Calculated properties

| compound | symmetry | functional | result |
|---|---|---|---|
| Tl2BaMoCl8 | P2/m | r2SCAN+U+rVV10 | VB1–VB2 splitting in the spin channel of the VBM 0.13 eV |
| Rb2PuO2Cl4 | C2/m | r2SCAN+rVV10 | VB1–VB2 splitting in the spin channel of the VBM 0.33 eV |
| Th2AmO6 | P-3m1 | r2SCAN meta-GGA | VB1–VB2 splitting in the spin channel of the VBM 0.15 eV |
| Cs4Pa3NpS12 | Im-3m | r2SCAN+rVV10 | VB1–VB2 splitting in the spin channel of the VBM 0.00 eV |
| CoInGaO4 | Imma | r2SCAN+U | VB1–VB2 splitting in the spin channel of the VBM 0.02 eV |
| Mg2MnO2(BO3) | Pbam | r2SCAN+U | VB1–VB2 splitting in the spin channel of the VBM 0.00 eV |
| K2BrCl8 | P-1 | r2SCAN+rVV10 | VB1–VB2 splitting in the spin channel of the VBM 0.01 eV |
| BaHgPaBr6 | P-31c | r2SCAN+rVV10 | VB1–VB2 splitting in the spin channel of the VBM 0.00 eV; depth of the opposite-spin valence-band top below the VBM 0.60 eV |
| AgPdP2O7 | C2 | r2SCAN meta-GGA | VB1–VB2 splitting in the spin channel of the VBM 0.31 eV |
| AgCmSe2 | P-421m | r2SCAN+rVV10 | VB1–VB2 splitting in the spin channel of the VBM 0.12 eV |
| Rb2NpI5Cl | I4mm | r2SCAN+rVV10 | VB1–VB2 splitting in the spin channel of the VBM 0.00 eV |
| GdCuO2 | R-3m | r2SCAN meta-GGA | VB1–VB2 splitting in the spin channel of the VBM 0.00 eV |